SOGGA gives a (10-10)-oriented surface of trigonal NbV5 (space group P-3m1, trigonal) (film 7.4 angstroms in thickness) (remark: doubtful: it includes the strain energy of another functional's geometry) an E_surf of 2.96 J/m².
SevenNet-0 (machine-learned potential) predicts that the neutral P vacancy (VP) (site 1 of 4) in monoclinic GaAl4P4Sb (space group Cm, monoclinic) (30-atom supercell, elemental reference states) has a defect formation enthalpy ΔHf of 3.00 eV.
DFT-PBEsol predicts that monoclinic Fe3Co2Ni3B4 (space group Cm, monoclinic) has a cell volume per atom of 8.5 Å^3/atom.
DFT-PBEsol predicts that tetragonal CsLiCl2 (space group P4/nmm, tetragonal) has a theoretical largest energy gap near the Fermi level of 5.168 eV and a theoretical E_gap (HOMO-LUMO) of 5.168 eV.
DFT-PBEsol gives an Al substitutional on Fe (AlFe) (site 2 of 3) in rhombohedral ScFe3 (space group R-3m, rhombohedral) (doped with 11.1% aluminum) a density of states within about 0.4 eV of the Fermi energy of 1.003 states/eV per atom, a degree of spin polarisation around EF of -3.91 %, a M_tot per cell of 10.21 μB and a largest atomic spin magnetic moment of 1.600 μB.
DFT-HSE06 predicts that a (11-20)-oriented surface of rhombohedral RhAl3S6 (space group R-3, rhombohedral) (film 9.0 angstroms in thickness) has an ionization energy of 7.04 eV.
DFT-r2SCAN predicts that a thin (110)-oriented layer of Sr2CaMg3 (~9 Å thick, indexed on the ordered crystal's axes) has a workfunction of 3.02 eV.
PET-MAD-S 1.6 (machine-learned potential) gives tetragonal Pd2InGa (space group P4/mmm, tetragonal) a cell volume per atom of 16.0 Å^3/atom.
DFT-r2SCAN predicts that hexagonal Laves phase HfFe2 has a theoretical electronic band gap of 0.00 eV.
DFT-PBEsol predicts that the (100) surface of CoPdNi (space group C2/m) (5.3 Å film) has a net spin moment of 1.00 Bohr magnetons per atom.
DFT-HSE06 gives a (010)-oriented surface of orthorhombic TiIrGe (space group Pnma, orthorhombic) (film 7.9 angstroms in thickness) an ionization energy of 4.64 eV.
PET-OMat-S (machine-learned potential) predicts that the (10-11) surface of Ni6Zn8Ga (space group R-3) (11.1 Å film) has an E_surf of 1.27 J/m².